Crystal  Space group  Case  Method  Remark  Result
hydroxylated ZrO2(-111) in the monoclinic phase, with 4.5 bridging OH/nm²  -  acetylacetone (enol) adsorbed, 1.33 nm² periodic slab model  r2SCAN+rVV10  -  supercell dipole moment change due to adsorption, positive when the positive end points to the vacuum 0.67 e Å; ZPE correction to the adsorption energy 0.05 eV; ΔS_ads (harmonic, 250 °C, 1 bar) -198 J/(mol K)
Al atom dissolved interstitially in amorphous MgAl2O4  -  charge state 0, averaged over the lowest-energy site in each cell  r²SCAN  this method missed its lab check; a learned potential made the glass; an electronic state is unsure  distance between Al and the closest atom 1.81 angstrom
MoI3(ads) → MoI2(ads) + I(ads) on tetragonal MoSi2(110) (Mo/Si termination)  -  -  harmonic transition-state theory on optB88-vdW//rev-vdW-DF2  the same calculation in rev-vdW-DF2 missed its lab check on barriers; the saddle has no imaginary mode on a rigid slab  base-10 logarithm of the forward reaction rate constant in s⁻¹ at 200 °C 6.3; base-10 logarithm of the forward reaction rate constant in s⁻¹ at 300 °C 7.3; base-10 logarithm of the forward reaction rate constant in s⁻¹ at 400 °C 8.1; log10 of the reverse rate constant in s⁻¹ at 300 °C, per site at unit coverages 9.5
ZrAl  Cmcm  stoichiometric crystal  r2SCAN + transition-state theory with r2SCAN vibrations  this method missed its lab check on diffusion in compounds; a lower path may exist  diffusion activation energy Q of Al along [100] for net transport, not tracer diffusion, at 300 °C 3.20 eV; log10 D_Al (cm²/s) at 100 °C, ∥ a, net transport, not tracer -44.2; log10 D_Al (cm²/s) at 300 °C, ∥ a, net transport, not tracer -29.1; log10 D_Al (cm²/s) at 400 °C, ∥ a, net transport, not tracer -24.9; a-axis diffusion prefactor D0 for net transport of aluminum, not tracer 0.1 cm²/s; activation volume for net-transport (non-tracer) diffusion of Al along the a axis 0.06 atomic volumes
amorphous InGaZnO4 (cooled at 270 K/ps)  -  Zn atom (bonded to 4 O; 2.47 Å from the defect) at an O vacancy holding two H (charge +2; as one H on metal and a hydroxyl; the missing O was bonded to 1 In, 1 Ga and 2 Zn; nearest metals Ga at 1.8 Å, In at 2.1 Å, Zn at 2.4 Å, Zn at 2.5 Å and In at 3.5 Å)  r²SCAN  such values missed their lab check; a learned potential made the glass  QCC C_Q for Zn-67 -20.3 MHz; quadrupolar asymmetry parameter ηQ 0.45
bare monoclinic HfO2(-111) substrate  -  ordered monolayer of the thiol C8H18S (R-SH → RS* + H*, R = octyl, H* on a surface anion), surface density 2.29 molecules per nm², 1 in each cell  BEEF-vdW on rev-vdW-DF2 geometries  this kind of calculation missed its lab check; such changes were mostly too negative  vacuum level shift ΔE_vac on coating, excluding band bending -0.81 eV
gas-phase dissociative electron attachment e⁻ + MgCpBr → MgBr + Cp⁻  -  -  B2GP-PLYP-D3(BJ)//ωB97X-D3(BJ)  not checked against measurements  thermochemical reaction threshold ΔE(0 K) 1.74 eV
clean C54 TiSi2(001) surface  -  surface Ti atom (bonded to 8 Si, and to Br of the adsorbate; level with the adsorbate-free surface's top heavy atom) beside intact adsorbed HBr, surface coverage 0.64 nm⁻²  RPBE ΔSCF on r2SCAN+rVV10 geometries  its lab check passed, but had no case like this; the thin slab distorts; the surface is metastable, as it has a lower form; at best metastable, as a reacted form is lower  Ti 2p3/2 core-level shift with respect to the substrate line 0.47 eV
OsSi  Pm-3m, #221  0.2 atomic percent excess osmium  PBEsol + dilute-defect thermodynamics  the same calculation in r2SCAN missed its lab check on diffusion in compounds  effective activation energy for Os vacancy-mediated diffusion at 300 °C (formation + migration) 6.96 eV; effective activation energy for Si vacancy-mediated diffusion at 300 °C (formation + migration) 2.12 eV; Ea = E_f + Em for diffusion mediated by Os antisite-vacancy pairs at 300 °C, effective value 2.97 eV; Ea = E_f + Em for diffusion mediated by Si antisite-vacancy pairs at 300 °C, effective value 10.48 eV; apparent activation energy for interstitial-mediated diffusion at 300 °C, Si interstitial, formation plus migration 7.96 eV
gas-phase reaction CaCp2 + H2O → CaCp(OH) + CpH  -  -  transition-state theory on ωB97M-V//PBE0-D3(BJ)  not checked against measurements; the saddle lies below the separated products; the barrier from the reactants' complex may be much higher  log10 of the pseudo-first-order rate constant in s⁻¹ at 100 Pa of co-reactant and 200 °C 0.3; log10 of the pseudo-first-order rate constant in s⁻¹ at 100 Pa of co-reactant and 300 °C 0.8; log10 of the pseudo-first-order rate constant in s⁻¹ at 100 Pa of co-reactant and 400 °C 1.2
fcc Al  -  r2SCAN-relaxed structure  PBEsol + Boltzmann transport with a constant mean free path  the same calculation in r2SCAN missed its lab check  apparent carrier concentration from the magnitude of the mean Hall coefficient at 295 K 15.2 ×10²² cm⁻³; 295 K Hall mobility per nm of MFP 0.814 cm²/(V s)
(2×2)-O/Ru(0001) (0.25 ML, hcp hollow)  -  C atom (bonded to 2 H, C and S) of intact adsorbed EtSH, surface coverage 0.99 nm⁻²  r2SCAN on r2SCAN+rVV10 geometries  -  Bader charge on C in the ground state -0.08 e; Bader charge on C in the core-hole state, including the charge of the hole -1.09 e; change in adsorbate Bader electron population from the ground state to the core-hole state (overestimates electron transfer) 0.56
gas-phase reaction Al(CH3CH(CH3)O)(CH3)2 + SiH(OSiH3)3 → Al(Si(OSiH3)3)(CH3CH(CH3)O)(CH3) + CH4  -  second reactant: a molecular model of a hydride; surface modeled: silica  transition-state theory with Eckart tunneling on PW6B95-D3(BJ)//ωB97X-D3(BJ)  not checked against measurements; another of the model's groups binds in the highest saddle, which may lie too low  log₁₀[k∞(100 °C)/(cm³ molec⁻¹ s⁻¹)] -34.8; log₁₀[k∞(200 °C)/(cm³ molec⁻¹ s⁻¹)] -31.0; log₁₀[k∞(300 °C)/(cm³ molec⁻¹ s⁻¹)] -28.5; log₁₀[k∞(400 °C)/(cm³ molec⁻¹ s⁻¹)] -26.7
Re on W's site beside O on Se's site in free-standing monolayer 2H-WSe2  -  -  r2SCAN+rVV10  not checked against measurements  pair binding energy (positive = bound) for neutral pair from neutral constituents -0.14 eV
α-PbO2-like TiO2 with Zr occupying 4 of the Ti sites in 8 formula units  -  SQS, no configurational averaging, zero stress, space group: P1  HSE06 on r2SCAN+rVV10 geometries  not checked against measurements; the α-PbO2-type cell is partly reconstructed; the α-PbO2-type cell's phonons weren't tested  calculated electronic band gap 4.70 eV
SiH3(NMe2) adsorbed on fluorinated bixbyite In2O3(111), with 3.4 bridging F per nm²  -  coverage 0.56 × 10¹⁴ cm⁻², molecular state  r2SCAN+rVV10  at best metastable, as a reacted form is lower in r2SCAN+rVV10; a bond of the surface opens  energy cost of deforming the surface to its adsorbed geometry 0.38 eV; distortion energy of the adsorbate, E_dist,ads 0.21 eV; interaction energy of the deformed adsorbate and surface -1.92 eV; nonlocal vdW term of the adsorption energy -0.47 eV
formation of MoO(NH2NH)(OH)F2 from MoO2F2 and N2H4 via gas-phase addition  -  -  r2SCAN-D4//ωB97X-D3(BJ)  not checked against measurements  enthalpy barrier at 298 K with respect to the free reactants on the singlet potential energy surface 31.1 kJ mol⁻¹
fully H-covered Si(111) surface (one terminal H per first-layer Si)  -  band of the antisymmetric Mo-O stretch of O bonded to Mo (one mode per cell) at the reacting site after the step Si-H* + MoO2Cl2 → Si-MoO2Cl* + HCl, slab model with a cell area of 1.2 nm²  rev-vdW-DF2  the product may have lower forms  average length of the stretching bonds 1.700 angstrom
[GeCl3(OH)3]2- in aqueous media  -  octahedral, spin multiplicity 1  B3LYP-D4/C-PCM with no outer waters  -  shortest bond distance d(Ge–Cl) 2.442 angstrom; length of the longest germanium–chlorine bond 2.447 angstrom; length of the Ge–O(H) bond 1.860 angstrom
one additional O atom incorporated in an amorphous TaC matrix  -  mean over cells, most stable site half filled in equilibrium with ideal triplet O2 gas  PBEsol on rescaled r2SCAN geometries  not checked against measurements; the glass itself settled at a site, which makes this unsure; a most stable site has a host atom moved to another place, and a lower one may have been missed; a learned potential made the glass  lg(p_gas/bar) at 25 °C -115.9; lg(p_gas/bar) at 100 °C -90.7; lg(p_gas/bar) at 400 °C -46.1
gaseous Rh(allyl)  -  name: (allyl)rhodium  ωB97X-D3(BJ)  -  Hirshfeld charge on Rh 0.22 e; total Hirshfeld charge of the allyl fragment -0.22 e
α-quartz SiO2  -  H_i–S_O pair, charge +1, C1 symmetry, local vibrational mode: the 2nd highest of 2, a bend or wag of H across its bond to S, in a phonon gap  HSE06 at r2SCAN's lattice  its lab check passed, but had no case like this; may lie within the host's longitudinal optical band  ν_harm 885 cm-1
amorphous Si3N4 with 4.3×10¹⁴ cm⁻² NH2 and 4.3×10¹⁴ cm⁻² NH  -  diethyl sulfide adsorbed, 1.16 nm² periodic slab model  optB88-vdW//r2SCAN+rVV10  not checked against measurements; one patch of a glass that a learned potential made; the slab has a lower form  molecular E_ads, negative for exothermic adsorption -0.77 eV
the reaction cyclo[CCCHCHCHCH]* → CCHCHCHCHC* on Ir(111)  -  -  RPBE//rev-vdW-DF2  -  activation energy from the adsorbed reactant 1.03 eV